Computed values

r²SCAN+rVV10 gives CdN2H6Br2 (space group C2/m) a principal EFG component Vzz at the Cd site of -17.8 ×10²¹ V/m², an EFG asymmetry parameter η at the Cd site of 0.06, a principal EFG component Vzz at the N site of -5.13 ×10²¹ V/m², an EFG asymmetry parameter η at the N site of 0.04, a N quadrupolar coupling constant CQ (absolute value) of 2.53 MHz and a N NQR frequency ν_NQR (highest line) of 1.93 MHz.

r²SCAN+U gives GeVO4 (space group Cmmm) a principal EFG component Vzz at the Ge site of 3.70 ×10²¹ V/m², an EFG asymmetry parameter η at the Ge site of 0.78, a Ge quadrupolar coupling constant CQ (absolute value) of 17.5 MHz, a Ge NQR frequency ν_NQR (highest line) of 2.77 MHz, a principal EFG component Vzz at the V site of 9.39 ×10²¹ V/m² and an EFG asymmetry parameter η at the V site of 0.04.

DFT (r2SCAN) gives LaIr3Al5 intermetallic (space group Pnma) a principal EFG component Vzz at the La site of 7.55 ×10²¹ V/m², an EFG asymmetry parameter η at the La site of 0.90, a La quadrupolar coupling constant CQ (absolute value) of 37.6 MHz and a La NQR frequency ν_NQR (highest line) of 7.36 MHz.

DFT (r2SCAN) predicts that La2Zr2O7 (space group Fd-3m) has a principal EFG component Vzz at the La site of -15.8 ×10²¹ V/m², an EFG asymmetry parameter η at the La site of 0.00, a La quadrupolar coupling constant CQ (absolute value) of 78.8 MHz, a La NQR frequency ν_NQR (highest line) of 16.9 MHz, a principal EFG component Vzz at the Zr site of 11.4 ×10²¹ V/m² and an EFG asymmetry parameter η at the Zr site of 0.00.